Computed values

Q: What does DFT (r2SCAN) give for AgBaGe (Pmma)?
A: The CIE 1976 lightness is 69, the CIE a* is -3, the yellowness (b*) is -6 and the chroma (C*_ab) is 7.

Q: What does r2SCAN+rVV10 give for NpCr2Rb3Se6 (C2/m)?
A: The opposite-spin valence band edge below the VBM is 1.10 eV and the width of the fully spin-polarized energy window above the CBM is 0.70 eV.

Task: estimate the r2SCAN+rVV10 result for C10H8BiCl3N2 (P-1).
Answer: number of electrons in occupied 2p states per N atom 3.6, barycentre of the filled part of the N 2p band referenced to the valence band edge E_v -4.46 eV, number of electrons in occupied 1s states per H atom 0.7, barycentre of the filled part of the H 1s band referenced to the valence band edge E_v -5.83 eV, number of electrons in occupied 6s states per Bi atom 2.0 and barycentre of the filled part of the Bi 6s band referenced to the valence band edge E_v -8.62 eV

Task: estimate the r2SCAN + spin-orbit coupling result for C12H12I2N2Zn (C2/c).
Answer: SOC-corrected r2SCAN band gap 2.38 eV

Q: What does r2SCAN shifted to the HSE06 gap give for RbMgScF6 (Imma)?
A: The static refractive index n(0) is 1.40, the high-frequency dielectric constant is 1.97, the real refractive index (589 nm) is 1.41, the static electronic birefringence is 0.017, the birefringence Δn at 589 nm is 0.018 and the Abbe's number is 89.

Q: What does DFT (r2SCAN) give for SrAgSi (P-6m2)?
A: The average Bader charge of Sr is 1.42 e, the average Bader charge of Ag is -0.73 e and the average Bader charge of Si is -0.69 e.

Task: estimate the r2SCAN+U result for KSrCeCl6 (P-31c).
Answer: closest Ce–Cl contact distance 2.78 Å, closest Sr–Cl contact distance 2.90 Å and closest K–Cl contact distance 3.18 Å

Task: estimate the DFT (r2SCAN) result for Bi2MnZr6 (P-62m).
Answer: average Bader charge of Zr 0.90 e, average Bader charge of Mn -2.00 e and average Bader charge of Bi -1.71 e

Task: estimate the r2SCAN+rVV10 result for TcLiNaBr6 (P-31c).
Answer: largest sphere-integrated spin magnetic moment 2.18 Bohr magnetons

Task: estimate the r2SCAN+rVV10 shifted to the HSE06 gap result for Mg2SrI6 (C2/m).
Answer: static refractive index n(0) 1.99, high-frequency dielectric constant 3.95, real refractive index (589 nm) 2.05, static electronic birefringence 0.034, birefringence Δn at 589 nm 0.039 and Abbe's number 23

Q: What does DFT (r2SCAN) give for SnMg2O4 (Pbam)?
A: The number of electrons in occupied 5s states per Sn atom is 0.6, the barycentre of the filled part of the Sn 5s band referenced to the valence band edge E_v is -5.98 eV, the number of electrons in occupied 5p states per Sn atom is 0.9, the barycentre of the filled part of the Sn 5p band referenced to the valence band edge E_v is -3.47 eV, the number of electrons in occupied 2p states per O atom is 5.3 and the barycentre of the filled part of the O 2p band referenced to the valence band edge E_v is -1.91 eV.

Q: What does DFT (r2SCAN) give for Al2AgCa5 (I4/mcm)?
A: The intensity reflection coefficient at 450 nm is 69 %, the intensity reflection coefficient at 550 nm is 72 %, the intensity reflection coefficient at 633 nm is 70 % and the intensity reflection coefficient at 650 nm is 69 %.

Task: estimate the DFT (r2SCAN) result for Sc2AsSe (Pmmn).
Answer: bulk elastic modulus 88 GPa

Task: estimate the r2SCAN+U result for TaCrPdO6 (P42nm).
Answer: number of electrons in occupied 4d states per Pd atom 7.8, barycentre of the filled part of the Pd 4d band referenced to the valence band edge E_v -4.26 eV, number of electrons in occupied 3d states per Cr atom 4.0, barycentre of the filled part of the Cr 3d band referenced to the valence band edge E_v -2.41 eV, number of electrons in occupied 5d states per Ta atom 2.3 and barycentre of the filled part of the Ta 5d band referenced to the valence band edge E_v -4.76 eV

Q: What does hybrid DFT (HSE06) give for Zr3O3N2 (Cmcm)?
A: The theoretical minimum direct energy gap is 4.21 eV and the theoretical fundamental gap including spin–orbit effects is 4.08 eV.

Q: What does DFT (r2SCAN) give for ordered Sc5As1.5P1.5 (P-62m)?
A: The volume scaling exponent of the magnetic moment is 1.49 and the bulk modulus B is 98.4 GPa.

Task: estimate the DFT (r2SCAN) result for Zn3Ga4 (R-3).
Answer: electric field gradient V_zz at Zn 2.65 ×10²¹ V/m², EFG asymmetry (Zn) 0.62, magnitude of the Zn quadrupole coupling constant 7.82 MHz and highest Zn NQR frequency 2.20 MHz

Task: estimate the DFT (r2SCAN) result for AgTi4Si4 (C2/m).
Answer: Re(ε) at 633 nm 2.1 and imaginary part of the dielectric function at 633 nm 19

Q: What does r2SCAN+rVV10 give for PuRbH2Br8 (P-1)?
A: The average Bader charge of Rb is 0.88 e, the average Bader charge of Pu is 2.04 e, the average Bader charge of H is 0.21 e and the average Bader charge of Br is -0.42 e.

Q: What does DFT (r2SCAN) give for Ir5CoV4 (P4/mmm)?
A: The ΔE_f is -0.4 eV atom⁻¹.

Task: estimate the r2SCAN+rVV10 result for Ag2Ba2Br (R-3m).
Answer: intensity reflection coefficient at 450 nm 35 %, intensity reflection coefficient at 550 nm 46 %, intensity reflection coefficient at 633 nm 49 % and intensity reflection coefficient at 650 nm 49 %

Q: What does r2SCAN+rVV10 give for La2HCl3 (C2/m)?
A: The energy offset ΔE to the next same-spin valence band is 0.70 eV.

Task: estimate the r2SCAN+U result for PdNiSr2O5 (Cmc21).
Answer: closest Ni–O contact distance 1.87 Å, closest Pd–O contact distance 2.03 Å and closest Sr–O contact distance 2.43 Å

Q: What does r2SCAN+rVV10 give for ScTe5 (Cm)?
A: The bulk elastic modulus is 31 GPa.